First-principles data

## Ti4Ni3 in No. 191
SCAN results
remark: doubtful: it includes the strain energy of another functional's geometry
formation energy: -0.37 eV per atom